DFT results

The (111) surface plane of face-centered cubic Pt was studied in DFT (r2SCAN), where its work function equals 5.75 eV. In experiments on it, the work function is 5.7 eV (single crystal, (111) face, photoemission).
The (111) surface of Y2SiP (Cmcm) was studied in r2SCAN+rVV10, where its work function equals 3.57 eV.